DFT results

1. near-interface dangling-bond defect on a Si atom bonded to three O atoms, in SiO2 on (001) silicon (model 2), 2.6 Å into the amorphous SiO2 from interface 1, total charge 0, reaction: Si• + H2O → Si-OH + H: HISS (remark: one path at one site in one model; the bonds that change differ from those named; not checked against measurements) apparent reaction barrier measured from the isolated neutral dangling bond and gaseous H2O 0.59 eV